## Sn4RhMn [I422]
r²SCAN results
electronic density of states N(EF) with SO coupling: 0.32 per eV per atom

## PtAg4Au7 [P-1]
r²SCAN results
Bader partial charge averaged over Pt sites: -0.23 e
Bader partial charge averaged over Ag sites: 0.25 e
Bader partial charge averaged over Au sites: -0.11 e

## La6RuAu2O [P21/c]
r²SCAN results
average volume per atom: 28 A^3/atom

## ThCu2Rb2Te4 [C2/m]
r2SCAN+rVV10 results
barycentre of the filled part of the Th 5f band referenced to the valence band edge Ev: -1.64 eV
tellurium 5s occupation number per atom: 1.7
barycentre of the filled part of the Te 5s band referenced to the valence band edge Ev: -11.04 eV
tellurium 5p occupation number per atom: 4.8
barycentre of the filled part of the Te 5p band referenced to the valence band edge Ev: -2.69 eV

## Mg4Rh7As6 [Im-3m]
r²SCAN results
density of states at the Fermi energy: 0.33 per eV per atom

## VBiCaO5 [P-1]
r2SCAN shifted to the HSE06 gap results
optical absorption edge at 1 μm⁻¹ (direct transitions only): 4.12 eV
theoretical absorption onset relative to the band gap: 0.10 eV
optical absorption edge at 10 μm⁻¹ (direct transitions only): 4.38 eV
direct-transition absorption coefficient α(589 nm): 0.00 per μm
theoretical maximum power conversion efficiency of a 0.5 μm thick solar cell from direct absorption: 0.0 %

## Ta2HfB4 [Immm]
r²SCAN results
E_f: -0.9 eV/atom

## YPtAl3 [Pnma]
r²SCAN results
electronic density of states N(EF) with SO coupling: 0.36 per eV per atom
SOC-corrected cohesive energy: 4.88 eV/atom

## Ba2Cu2CmNbO8 [P4/mmm]
r²SCAN results
conduction-band effective mass: 1.10 m_0

## Co5Zr4Y [P4/mmm]
r²SCAN results
total magnetic moment per atom: 0.4 Bohr magnetons per atom

## RhCoFe [I4mm]
r²SCAN results
worst-axis resistivity scaling figure of merit ρ0 × λ: 12.1 ×10⁻¹⁶ Ω m²
degree of spin polarization of the current: 54 %

## Ni2MnMoP4 [Pmm2]
r²SCAN results
molybdenum 4d occupation number per atom: 5.4
DOS-weighted average of E − EF over occupied Mo 4d states: -3.51 eV
manganese 3d occupation number per atom: 5.9
DOS-weighted average of E − EF over occupied Mn 3d states: -2.71 eV
nickel 3d occupation number per atom: 8.8
DOS-weighted average of E − EF over occupied Ni 3d states: -2.98 eV

## Ce4OS6 [P63mc]
HSE06 results
theoretical band gap Eg: 0.0 eV

## LiTlPuCl6 [P-31c]
r2SCAN+U results
principal EFG component Vzz at the Cl site: 5.84 ×10²¹ V/m²
ηQ(Cl): 0.62
magnitude of e²qQ/h at the Cl site: 11.5 MHz
highest pure quadrupole resonance frequency of chlorine: 6.12 MHz

## PaScCd2O6 [R3]
r²SCAN results
energy offset between the first and second valence bands: 0.08 eV

## C10H20O4 [P-1]
r2SCAN+rVV10 results
electron effective mass for density of states calculations: 2.1 m_0
NC (300 K): 7.9e+19 cm^-3
CB1–CB2 separation: 0.41 eV
effective hole mass: 27 m_0
effective hole mass for density of states calculations: 16 m_0
Nv at 300 K: 1.5e+21 cm^-3

## Na2GaPaS5 [Cmc21]
r2SCAN+rVV10 results
theoretical minimum direct band gap with spin-orbit coupling: 1.25 eV

## CsNiH3 [P63/mmc]
r²SCAN results
average volume per atom: 15 A^3/atom

## Zr9O2N4 [P-3c1]
r²SCAN results
real relative permittivity (n² − k²) at 633 nm: 0.02
Im(ε) at 633 nm: 15

## Mn2OF3 [Amm2]
r2SCAN+U results
manganese 3d occupation number per atom: 5.0
DOS-weighted average of E − EF over occupied Mn 3d states: -3.63 eV
oxygen 2p occupation number per atom: 5.1
DOS-weighted average of E − EF over occupied O 2p states: -3.69 eV
fluorine 2p occupation number per atom: 5.7
DOS-weighted average of E − EF over occupied F 2p states: -5.71 eV

## AlGaAg2Ba [Imm2]
r²SCAN results
unscreened plasma energy of the conduction electrons: 4.30 eV
smallest eigenvalue of the unscreened plasma frequency tensor: 4.08 eV
lowest plasmon frequency: 9.85 eV
Q_LSP (−ε′/ε″) at 633 nm: 0.48
solar-weighted absorptance of an optically thick sample: 40 %
visible light transmission (VLT) through a 10 nm film: 25 %

## AuBiBaTe3 [P2_1/m]
r2SCAN+rVV10 results
principal EFG component Vzz at the Ba site: 3.15 ×10²¹ V/m²
ηQ(Ba): 0.78
magnitude of e²qQ/h at the Ba site: 18.0 MHz
highest pure quadrupole resonance frequency of barium: 9.86 MHz
principal EFG component Vzz at the Bi site: -12.9 ×10²¹ V/m²
ηQ(Bi): 0.09

## In4TiMg2 [I4/mmm]
r²SCAN results
reflectivity at 450 nm: 66 %
reflectivity at 550 nm: 64 %
reflectivity at 633 nm: 62 %
reflectivity at 650 nm: 62 %

## lanthanum fluoride molybdate [P2_1/c]
r²SCAN results
energy offset between the first and second valence bands: 0.00 eV